Calculated properties

compound & space group & theory & result & observed \\
\hline
orthorhombic ZrMoSi$_2$ & Pmmm & PET-OMAD-S (machine-learned potential) & shear modulus (Hill average) 69.44 GPa; Young's modulus (Hill average) 182.1 GPa; Poisson's ratio (Hill average) 0.311; longitudinal speed of sound in a polycrystal 6.269 km/s; transverse speed of sound in a polycrystal 3.282 km/s; elastic Debye temperature 436.8 K & - \\
tetragonal Ba$_2$FeTaO$_6$ & P4/mmm & PET-OMat-S (machine-learned potential) & shear modulus (Hill average) 91.61 GPa; Young's modulus (Hill average) 226.3 GPa; elastic constant C11 291.1 GPa; elastic constant C12 91.14 GPa; elastic constant C13 86.91 GPa; elastic constant C33 194.1 GPa & - \\
monoclinic Fe$_4$B$_3$ & C2/c & SevenNet-0 (machine-learned potential) & shear modulus (Hill average) 93.30 GPa; Young's modulus (Hill average) 249.7 GPa; Poisson's ratio (Hill average) 0.338; longitudinal speed of sound in a polycrystal 7.372 km/s; transverse speed of sound in a polycrystal 3.644 km/s; elastic Debye temperature 593.6 K & - \\
pyrite-type TiO$_2$ & - & PBEsol & shear modulus (Hill average) 107.4 GPa; Young's modulus (Hill average) 283.4 GPa; elastic constant C11 432.3 GPa; elastic constant C12 176.4 GPa; elastic constant C44 95.53 GPa & TiO2 (phase not stated): shear modulus = 113 GPa (polycrystal, 298 K), Young's modulus = 283 GPa (298 K, isotropic average from single-crystal elastic constants) \\
trigonal ordered W$_{0.125}$Mo$_{0.875}$N & P3m1 & MACE-MPA-0 (machine-learned potential) & shear modulus (Hill average) 196.5 GPa; Young's modulus (Hill average) 501.0 GPa; elastic constant C11 556.5 GPa; elastic constant C12 189.7 GPa; elastic constant C13 273.4 GPa; elastic constant C33 854.9 GPa & - \\
GeSn3O8 & C2/m & rigid-ion Morse (force field) & shear modulus (Hill average) 126.0 GPa; Young's modulus (Hill average) 319.2 GPa; Poisson's ratio (Hill average) 0.267; longitudinal speed of sound in a polycrystal 7.620 km/s; transverse speed of sound in a polycrystal 4.294 km/s; elastic Debye temperature 634.2 K & - \\
rhombohedral Hf$_2$Zr$_2$TiO$_{10}$ & R$\bar{3}$m & SevenNet-l3i5 (machine-learned potential) & shear modulus (Hill average) 92.96 GPa; Young's modulus (Hill average) 247.1 GPa; elastic constant C11 357.3 GPa; elastic constant C12 160.8 GPa; elastic constant C13 202.4 GPa; elastic constant C33 319.7 GPa & - \\
orthorhombic HfGeO$_4$ & Pmn2$_1$ & MACE-MPA-0 (machine-learned potential) & shear modulus (Hill average) 101.1 GPa; Young's modulus (Hill average) 259.1 GPa; Poisson's ratio (Hill average) 0.282; longitudinal speed of sound in a polycrystal 6.536 km/s; transverse speed of sound in a polycrystal 3.601 km/s; elastic Debye temperature 534.2 K & - \\